PBEsol on HSE06 geometries predicts that substitutional Ca on the Si site ($\mathrm{Ca_{Si}}$) in 4H-CSi (P6$_{3}$mc, #186) (4H polytype, charge +1, spin 3/2, on the quasi-cubic site of Si, about Cs symmetry, nucleus: Si with 4 C at 1.83 to 1.89 Å, 3.85 Å from the atom with the most spin, mean of 4 alike) (remark: a state with opposed spins is lower; the ground state is unsure) has a net spin on the atom (in its Voronoi cell) of 0.008 electrons.
PBEsol on HSE06 geometries predicts that Al on Hf's site next to In on Hf's site in monoclinic HfO2 (P21/c) (charge -1, spin 1/2, about C1 symmetry, nucleus: Hf with 7 O at 2.03 to 2.28 Å, 3.68 Å from the atom with the most spin) (remark: this charge is never the stable one) has a net spin on the atom (in its Voronoi cell) of 0.002 electrons.